Calculated properties

Crystal  Space group  System  Functional  Remark  Defect formation enthalpy ΔH_f [eV]
B6P5As  Cm  neutral As_i defect, 24-site supercell, all Δμ = 0 relative to the elemental phases  rev-vdW-DF2  doubtful: it includes the strain energy of another functional's geometry  8.82